Calculated properties

substitutional V on the Ni site in amorphous Ni₅₀Zr₅₀, unweighted average over sites by PBEsol on r2SCAN geometries (remark: not checked against measurements; a learned potential made the glass; only 1 site gave a value; sites were chosen for an easy hop of the host's atom) => binding energy with an adjacent nickel vacancy, positive when binding is favorable -0.28 eV, energy barrier for hopping into an adjacent Ni vacancy 0.41 eV
substitutional B on the Ni site in amorphous Ni₅₅W₄₅, unweighted average over sites by RPBE on r2SCAN geometries (remark: not checked against measurements; a learned potential made the glass; some hops differ from the host atom's; only 2 sites gave a value; sites were chosen for an easy hop of the host's atom) => binding energy with an adjacent nickel vacancy, positive when binding is favorable 0.12 eV
La on Ni's site in amorphous Ni50Zr50, mean over sites by PBEsol on r2SCAN geometries (remark: not checked against measurements; a learned potential made the glass; some hops differ from the host atom's; only 2 sites gave a value; sites were chosen for an easy hop of the host's atom) => binding energy with an adjacent nickel vacancy, positive when binding is favorable 0.86 eV